Simulation summary

Q: What does PBEsol ΔSCF on r2SCAN+rVV10 geometries give for a Hf atom (bonded to 4 F, and to 3 N of the surface) of intact adsorbed HfF4 on (111) face of TiN with NH filling all positions of the missing next nitrogen layer (surface coverage 1.08 nm⁻²) (remark: its lab check passed, but had no case like this; an idealized termination; its calibration, in a metal, may not carry over; less sure for a transition metal in a compound)?
A: The BE(Hf 4f7/2) relative to the Fermi edge with single-line experimental calibration is 15.98 eV.

Q: What does r2SCAN with half a core hole give for an O atom (neighbours Ga at 1.85 Å (which has 4 O), Ga at 1.89 Å (4 O), Ga at 1.89 Å (4 O)) in a-InGaO (In:Ga = 1:5) (quenched structure 4, no defects, broadening of 1 eV, energy axis shifted so the ZnO peak matches experiment) (remark: not checked against measurements; a learned potential made the glass)?
A: The X-ray absorption cross-section σ at O K-edge peak 1 of 3 is 1.48 Mb, the oxygen K-edge photoabsorption cross section at peak 2 of 3 is 1.07 Mb and the O K-edge XAS peak height (absolute cross section, 3rd of 3 peaks) is 0.49 Mb.

Task: estimate the DFT (r2SCAN) result for interstitial C in C [Fd-3m] (net spin 1 μB at charge -1 and 0 μB at charge -2, in a metastable form at charge -2) (remark: one charge would lose its carrier to a band; this method missed its lab check).
Answer: (-/2-) defect level above the top of the valence band 4.73 eV and (-/2-) defect level below the bottom of the conduction band -0.37 eV

Task: estimate the PBEsol on HSE06 geometries result for Si on La's site next to interstitial H in hexagonal La2O3 [P-3m1] (charge +1, spin 1/2, about C1 symmetry, nucleus: La with 7 O at 2.34 to 2.80 Å, 3.85 Å from the atom with the most spin) (remark: hardly checked against measurements for such a metal; this charge is never the stable one; probably depends on the cell's size; the orbital term is left out, and may be large; the isotropic part lacks core polarization).
Answer: ¹³⁹La Fermi contact hyperfine coupling 25.7 MHz and anisotropic ¹³⁹La hyperfine coupling constant b (A∥ = a + 2b) -0.34 MHz

Task: estimate the harmonic transition-state theory on RPBE//rev-vdW-DF2 result for Si₂Cl₆* dissociation to 2 SiCl₃* on the Si termination of TaSi₂(101̄2), precovered with 6.5 Br per nm² (1.53 nm² surface supercell) (remark: the surface itself rearranges; the layer rearranges into a higher form than its reference, and a lower one may exist; may be too fast, as any rise to the separated fragments isn't counted; further bonds break past the saddle; the reactant is unbound in this method, so this means little).
Answer: log10 of the rate constant of the forward reaction in s⁻¹ at 200 °C -36.5, log10 of the rate constant of the forward reaction in s⁻¹ at 300 °C -27.9 and log10 of the rate constant of the forward reaction in s⁻¹ at 400 °C -21.8

Q: What does r2SCAN + T-matrix and Boltzmann transport give for a Ti-for-C substitution in 3C-SiC (spin-1/2 defects of charge +1 at 1×10²⁰ cm⁻³, off-site Ti in a vacancy-interstitial-type geometry, free-carrier scattering omitted) (remark: this method missed its lab check on dopants that give free carriers; the defect's scattering is probably a little low; leaves out scattering by the defect's spin or reorientation; may not be converged in the phonon mesh)?
A: The lattice thermal conductivity κ_L at 200 K is 279 W m⁻¹ K⁻¹, the lattice thermal conductivity κ_L at 400 K is 150 W m⁻¹ K⁻¹ and the lattice thermal conductivity κ_L at 600 K is 108 W m⁻¹ K⁻¹.

Q: What does transition-state theory on RPBE//r2SCAN+rVV10 give for the reaction O-AlMeCl* + OH → O-AlCl(OH)* + Me (ligand's substitution by a radical; following O-H* + AlMe2Cl → O-AlMeCl* + CH4; the grafted Al is bonded to one O and one OH of the surface) on hydroxylated (101) surface of α-cristobalite SiO₂, 4.9 OH nm⁻², all single silanols (surface cell area 1.63 nm²) (remark: not checked against measurements; a barrierless path may exist; the saddle may be that of another motion; the surface has already gained unpaired spins)?
A: The base-10 logarithm of the rate constant (s⁻¹) at 100 °C, with the adsorbed state as the initial state is 6.5, the base-10 logarithm of the rate constant (s⁻¹) at 200 °C, with the adsorbed state as the initial state is 7.5, the base-10 logarithm of the rate constant (s⁻¹) at 300 °C, with the adsorbed state as the initial state is 8.1 and the base-10 logarithm of the rate constant (s⁻¹) at 400 °C, with the adsorbed state as the initial state is 8.5.

Task: estimate the PBEsol + non-self-consistent spin-orbit coupling on rescaled r2SCAN geometries result for a freestanding 1.1-nm-thick (100)-oriented thin film of CoSi [P2₁3] (20 atomic planes, top and bottom Co/Si-terminated and truncated 0.87 Å above the next Co/Si plane, ordered Cl adatoms on the top face at a coverage of 5.2 nm⁻², 300 K, in-plane transport along the better-conducting <100> axis) (remark: not checked against measurements; functionals differ widely on its moments).
Answer: ballistic Landauer conductance per width 3.70 G₀/nm, ballistic conductance per unit cross-sectional area 0.261 ×10¹⁵ S/m², ballistic conductance per unit area relative to bulk 3.52, conductivity normalised by its bulk value at the same constant τ 2.48 and ballistic conductance normalized to the clean-film value in the same crystallographic direction 0.742

Task: estimate the DFT (r2SCAN) result for a Be-for-Al substitution next to a Si-for-Al substitution in AlAs (lowest-energy structure taken separately for each charge) (remark: not checked against measurements).
Answer: lowest principal value of the force dipole tensor at defect charge q = 0 (positive when it dilates the crystal) -7.3 eV, intermediate principal elastic dipole component, charge 0 (sign convention: positive = expansive) -7.3 eV and elastic dipole tensor, max. principal value (q = 0, > 0 for expansion) -7.2 eV

Task: estimate the RPBE on r2SCAN geometries result for Li diffusion via vacancies in Mo₃Al [Pm3̄n] (substitutional on the Mo site, paired with V_Mo) (remark: not checked against measurements; an upper bound; activation energies built on it missed their lab check).
Answer: diffusion barrier along [010] 3.17 eV, E_m (3D), upper bound 3.35 eV and E_saddle,max (solute hops) − E_min (solute–vacancy pair) 1.64 eV

Q: What does HSE06 on r2SCAN geometries give for an O atom (bonded to 2 Ga and 1 Zn at 1.85 to 2.06 Å) in amorphous oxide with a metal composition of In:Ga:Zn = 1:1:2 (pristine structure from quench run 7) (remark: such values missed their lab check; a learned potential made the glass)?
A: The NQCC C_Q for ¹⁷O is 4.50 MHz.

Task: estimate the HSE06 (relaxed in HSE06) result for interstitial H in amorphous Sn-Zn-O with an Sn/Zn atomic ratio of 2/1 (Fermi energy at E_C, chemical potential set by ½H₂) (remark: a learned potential made the glass; not checked against measurements).
Answer: formation energy standard deviation across sites (charge -1, -1 state restricted to the hydride) 0.30 eV

Q: What does r2SCAN ΔSCF on r2SCAN+rVV10 geometries give for a surface Zn atom (bonded to 3 O, and to N of the adsorbate; 1.4 Å below the adsorbate-free surface's top heavy atom; one of 2 alike) beside intact adsorbed N2H4 on hydroxylated w-ZnO(0001) with a bridging OH coverage of 5.6 nm⁻² (surface coverage 0.92 nm⁻²) (remark: the slab has an unscreened polarization field; the slab's own field lowers the top's lines by roughly 0.2 eV against the substrate's; its calibration, in a metal, may not carry over; a bond of the surface opens)?
A: The Zn 2p3/2 BE (vs. E_vac of the adsorbate-free surface, one-point calibration to experiment) is 1024.47 eV.

Task: estimate the optB86b-vdW result for a stack of MoS2, MoS2 and WS2 (bottom to top) in AbA BcB AbA stacking (sites labeled bottom to top, uppercase for anions and lowercase for cations, strained to the same lattice parameter) (remark: not checked against measurements; this method probably binds layers somewhat too strongly).
Answer: binding energy per interface between layers 25.19 meV/Å²

Q: What does r2SCAN+rVV10 give for W(CO)₆/hydroxylated β-Ga₂O₃(010) with terminal and bridging OH coverages of 5.8 and 5.8 nm⁻² respectively (adsorbed as the whole molecule, 0.73 per square nanometre) (remark: not checked against measurements)?
A: The adsorption energy (negative if bound) is -0.78 eV.

Q: What does PBEsol ΔSCF on r2SCAN geometries give for an Al-for-Ge substitution next to H in an interstitial position in alpha-quartz GeO₂ [P3₁21] (charge 0, atom: Al with 4 O at 1.71 to 1.89 Å, part of the defect) (remark: such values missed their lab check, which had only other elements)?
A: The Al 2p BE shift referenced to the aluminum-on-germanium defect with charge -1 is 1.32 eV.